Formula  Case  Method  Partial charge on Ca from IAO population analysis [e]  IAO fragment charge of the NO3 ligand [e]  Mean net charge per inner-sphere water molecule in the intrinsic atomic orbital basis [e]  IAO charge on the most positive H [e]
[Ca(NO3)(H2O)6]+ in aqueous media  distorted dodecahedral, singlet, ligand bound by 2 O; ligand, in any protonation state: nitrate  ωB97M-V/SMD//B3LYP-D4 with no outer waters  1.75  -0.93  0.03  0.427